Computed values

* PdSiF6 in R-3: r2SCAN occupation n_4d per Pd atom 8.2, occupied Pd 4d band center relative to the valence band maximum -1.09 eV, occupation n_3p per Si atom 0.6, occupied Si 3p band center relative to the valence band maximum -5.79 eV, occupation n_2p per F atom 5.6, occupied F 2p band center relative to the valence band maximum -3.57 eV
* Mg3AgZn8 in No. 160: r2SCAN perceptual lightness L* 90, color coordinate a* -1, CIE 1976 b* coordinate -1, chroma C* 1
* CuMg30ZnO32 in No. 123: r2SCAN shifted to the HSE06 gap optical absorption edge at 1 μm⁻¹ (direct transitions only) 4.34 eV, calculated absorption edge offset above E_g 0.96 eV, optical absorption edge at 10 μm⁻¹ (direct transitions only) 8.17 eV, direct optical absorption coefficient α at λ = 589 nm 0.00 per μm, maximum theoretical PV efficiency for a 0.5-micrometer-thick absorber (direct absorption only) 0.0 %
* Y5SbSe4 in No. 71: r2SCAN+rVV10 electric field gradient V_zz at Sb -2.34 ×10²¹ V/m², electric field gradient asymmetry η at the antimony nucleus 0.91, magnitude of the Sb quadrupole coupling constant 30.8 MHz, highest nuclear quadrupole resonance frequency of antimony 8.26 MHz